First-principles data

r2SCAN meta-GGA run on PdZn3 (Pm-3m) finished: density = 9.06 g/cm³, energy above competing phases = 22 meV/atom, cohesive energy = 2.48 eV/atom, states at Fermi level = 0.27 per eV per atom